First-principles data

Crystal  Space group  Case  Functional  Remark  Result
an adatom of K on free-standing monolayer 2H-MoS2  -  -  hybrid DFT (HSE06)  depends on the cell's size; not checked against measurements  binding energy of the free neutral atom to the sheet (positive if bound) 1.64 eV
interstitial H near the interface of amorphous Al2O3 on β-Ga2O3(-201)  -  1.1 Å into the amorphous Al2O3 from interface 2, bonded to 1 O at charge +1, bonded to 1 Ga at charge -1, Fermi level at the VBM of β-Ga2O3, against H2 molecules  DFT (r2SCAN)  one site in one model; the H stays a proton, with its electrons on the stack's own atoms; not checked against measurements  formation energy, charge state 0 1.93 eV
amorphous multicomponent oxide with In, Ga and Zn cations in a mole ratio of 2:1:2  -  O atom (bonded to 1 In and 3 Zn; 3.81 Å from the defect) at interstitial H (charge +1; as a hydroxyl; nearest metals In at 2.5 Å, In at 2.7 Å, In at 2.8 Å, Zn at 2.8 Å and In at 2.9 Å)  DFT (r2SCAN)  such values missed their lab check; a learned potential made the glass; includes a lasting rearrangement of the glass  NQCC C_Q for ¹⁷O -2.57 MHz; η_Q 0.56
scandium-doped wurtzite GaN (25% of cation sites)  -  Ga36Sc12N48 SQS (one configuration), (0001) film strained biaxially by -3%, homogeneous +P to -P or reverse switching through the layered hexagonal structure  DFT-PBEsol  not checked against measurements  ferroelectric switching barrier 532.6 meV per formula unit; ΔE between final and initial polarization states, E_final − E_initial, with dopants kept on their original sites 1.0 meV per formula unit
silicon carbide (SiC)  P63mc  (0001) double Shockley stacking fault (6,2), 4H, Zhdanov sequence towards the Si face, 3% out-of-plane compression, work done against this fixed stress included  HSE06 on r2SCAN geometries  not checked against measurements  planar fault energy -6.2 mJ/m²
aqueous conversion of [Ce(C2H4O2)(OH)(H2O)7]³⁺ (capped square antiprismatic, singlet, ligand bound by 1 carboxyl O, protonated at carboxyl O) to [Ce(C2H3O2)(H2O)8]³⁺ (capped square antiprismatic, singlet, ligand bound by 1 carboxyl O)  -  balanced by liquid water; ligand, in any protonation state: acetate  PBE0-D3(BJ)/SMD//B3LYP-D4 with no outer waters  not checked against measurements  standard Gibbs energy change at 25 °C -3.1 kJ/mol
surface-hydroxylated (0001) α-Al2O3 (areal density of bridging OH = 15.3 nm⁻²)  -  Sn atom (bonded to 4 F, and to 2 O of the surface) of intact adsorbed SnF4, adsorbed at an areal density of 0.73/nm²  r2SCAN on r2SCAN+rVV10 geometries  at best metastable, as a reacted form is lower; a bond of the surface opens  ground-state Bader charge of Sn 2.70 e; final-state Bader charge of Sn, including the core-hole charge 3.07 e; adsorbate's uptake of Bader electrons in response to core ionisation (overstates the charge transfer) 0.30
reaction MoCp(CO)(NO)* → Mo(CO)(NO)* + (Cp)* on Mo(110)  -  -  harmonic transition-state theory on rev-vdW-DF2  this method missed its lab check on barriers; a much lower path may exist; an earlier saddle may be higher; no saddle, and the path may rise further  log10 k_f(200 °C) in s⁻¹ -7.0; log10 k_f(300 °C) in s⁻¹ -3.6; log10 k_f(400 °C) in s⁻¹ -1.2; log10(k_rev/s⁻¹) at 300 °C, per site at unit coverages -1.6